Compound  Symmetry  System  Theory  Result
FePt2 intermetallic  P-62m  (10-10) face, 19.1 Å film  r²SCAN+rVV10  mean density of states in a window of roughly ±0.2 eV centred on E_F 0.622 states/eV per atom; near-E_F spin polarization -55.63 %; largest local magnetic moment (spin contribution) 3.468 μ_B
Y2PdGe  Amm2  (010) surface, 11.6 Å film  HSE12  mean density of states in a window of roughly ±0.2 eV centred on E_F 0.362 states/eV per atom
CmAs  -  thin (001)-oriented layer, about 12 Å thick  PBEsol  mean density of states in a window of roughly ±0.2 eV centred on E_F 0.176 states/eV per atom; largest local magnetic moment (spin contribution) 6.663 μ_B
Ti2Rh3 intermetallic  -  thin (001)-oriented layer, about 8 Å thick, with Ir for the outermost Rh  PBEsol  mean density of states in a window of roughly ±0.2 eV centred on E_F 0.955 states/eV per atom